1. Ta2O5 in Cmmm, uniaxial [010] strain of +2%, laterally clamped: CHGNet 0.3.0 (machine-learned potential) (remark: without LO-TO splitting) maximum zone-center phonon frequency (no LO-TO splitting) 765 1/cm